DFT results

Compound  Space group  System  Theory  Result
ordered Mg0.5Cd0.5In2O4  F-43m, #216  neutral vacant O site (next to 1 Cd and 3 In), supercell size: 28 atoms, reference: pure elements  PBEsol  formation energy E_f 3.65 eV
Sc2SeS2  -  2D sheet  HSE06  electron affinity χ 4.75 eV